Simulation summary

RPBE//rev-vdW-DF2 predicts that an adlayer of acac on Co/Si-terminated CoSi2(110) (1.62 nm² cell, acac: acetylacetonate) (remark: not checked against measurements) has a ΔE_f per adsorbate at θ = 0.6 nm⁻² (ref. CH4(g), H2O(g), H2(g)) of 6.01 eV, a ΔE_f per adsorbate at θ = 1.2 nm⁻² (ref. CH4(g), H2O(g), H2(g)) of 6.11 eV, a ΔE_f per adsorbate at θ = 1.9 nm⁻² (ref. CH4(g), H2O(g), H2(g)) of 6.19 eV, a ΔE_f per adsorbate at θ = 2.5 nm⁻² (ref. CH4(g), H2O(g), H2(g)) of 6.44 eV, a ΔE_f per adsorbate at θ = 3.1 nm⁻² (ref. CH4(g), H2O(g), H2(g)) of 6.80 eV and a ΔE_f per adsorbate at θ = 3.7 nm⁻² (ref. CH4(g), H2O(g), H2(g)) of 7.21 eV.
r2SCAN+rVV10//rev-vdW-DF2 predicts that the N(CH3)2* adlayer on Mo–Si-terminated tetragonal MoSi2(110) (lateral cell area: 1.25 nm²) (remark: not checked against measurements; a forced packing, past saturation) has a ΔE_f per adsorbate at θ = 6.4 nm⁻² (ref. CH4(g), NH3(g), H2(g)) of 2.23 eV.
r2SCAN+rVV10//rev-vdW-DF2 predicts that adsorbed CH on the Hf/N-terminated (100) surface of HfN (lateral cell area: 1.03 nm²) (remark: not checked against measurements; the program warned about an electronic state) has an average formation energy per adsorbate with respect to CH4 and H2 gases, 1.0 adsorbates/nm² of 2.09 eV, an average formation energy per adsorbate with respect to CH4 and H2 gases, 5.8 adsorbates/nm² of 1.93 eV, an average formation energy per adsorbate with respect to CH4 and H2 gases, 7.8 adsorbates/nm² of 1.91 eV, an average formation energy per adsorbate with respect to CH4 and H2 gases, 8.8 adsorbates/nm² of 1.98 eV and an average formation energy per adsorbate with respect to CH4 and H2 gases, 9.7 adsorbates/nm² of 2.10 eV.
RPBE//rev-vdW-DF2 gives an adlayer of atomic Br on Si-terminated Mo5Si3(110) (1.01 nm² cell) (remark: not checked against measurements; the surface itself rearranges) an average formation energy per adsorbate with respect to Br2 gas, 9.9 adsorbates/nm² of -0.75 eV.
rev-vdW-DF2 predicts that an adlayer of TaCp on Si-terminated TaSi2(10-12) (lateral cell area: 2.04 nm²) (remark: not checked against measurements) has an adsorbate formation energy averaged over the layer, 0.5 nm⁻², with chemical potentials set by Ta(s), CH4(g) and H2(g) of 3.57 eV, an adsorbate formation energy averaged over the layer, 1.0 nm⁻², with chemical potentials set by Ta(s), CH4(g) and H2(g) of 3.58 eV and an adsorbate formation energy averaged over the layer, 1.5 nm⁻², with chemical potentials set by Ta(s), CH4(g) and H2(g) of 3.72 eV.
RPBE//rev-vdW-DF2 gives the Si/Ti-terminated (131) surface of C54-type TiSi2 with an adsorbed N(CH3)2 layer (lattice constants a < b < c) (lateral cell area: 1.11 nm²) (remark: not checked against measurements; the surface itself rearranges; a forced packing, past saturation) a ΔE_f per adsorbate at θ = 7.2 nm⁻² (ref. CH4(g), NH3(g), H2(g)) of 3.80 eV.
rev-vdW-DF2 gives cyclopentadienyl on the Ru(0001) surface (lateral cell area: 1.59 nm²) (remark: not checked against measurements; lies above a mixture of thinner and denser layers in rev-vdW-DF2) an average formation energy per adsorbate with respect to CH4 and H2 gases, 3.8 adsorbates/nm² of 4.50 eV.
RPBE//rev-vdW-DF2 predicts that CH adlayer on the Mo(110) surface (lateral cell area: 1.12 nm²) has an average formation energy per adsorbate with respect to CH4 and H2 gases, 0.9 adsorbates/nm² of 0.54 eV, an average formation energy per adsorbate with respect to CH4 and H2 gases, 3.6 adsorbates/nm² of 0.48 eV, an average formation energy per adsorbate with respect to CH4 and H2 gases, 5.3 adsorbates/nm² of 0.69 eV, an average formation energy per adsorbate with respect to CH4 and H2 gases, 7.1 adsorbates/nm² of 0.79 eV, an average formation energy per adsorbate with respect to CH4 and H2 gases, 8.9 adsorbates/nm² of 0.96 eV and an average formation energy per adsorbate with respect to CH4 and H2 gases, 10.7 adsorbates/nm² of 1.11 eV.
rev-vdW-DF2 predicts that IrSi(011) (Si termination, axes b < a < c) with a CH2CHCH2 adlayer (lateral cell area: 1.57 nm²) (remark: not checked against measurements; at best metastable in rev-vdW-DF2; a forced packing, past saturation) has an average formation energy per adsorbate with respect to CH4 and H2 gases, 8.3 adsorbates/nm² of 3.28 eV.
RPBE//rev-vdW-DF2 gives C2H5 adlayer on the W(110) surface (lateral cell area: 1.14 nm²) (remark: a forced packing, past saturation) an average formation energy per adsorbate with respect to CH4 and H2 gases, 9.7 adsorbates/nm² of 2.76 eV and an average formation energy per adsorbate with respect to CH4 and H2 gases, 10.5 adsorbates/nm² of 3.07 eV.
r2SCAN+rVV10//rev-vdW-DF2 predicts that an adlayer of BH on Pt(111) (1.29 nm² cell) (remark: the surface itself rearranges) has an average formation energy per adsorbate with respect to BH3 and H2 gases, 17.1 adsorbates/nm² of -1.62 eV.
r2SCAN+rVV10//rev-vdW-DF2 gives an adlayer of atomic N on N-terminated ε-TaN(10-11) (lateral cell area: 1.12 nm²) (remark: not checked against measurements; the surface itself rearranges) an average formation energy per adsorbate with respect to N2 gas, 7.1 adsorbates/nm² of -0.60 eV and an average formation energy per adsorbate with respect to N2 gas, 10.7 adsorbates/nm² of 0.07 eV.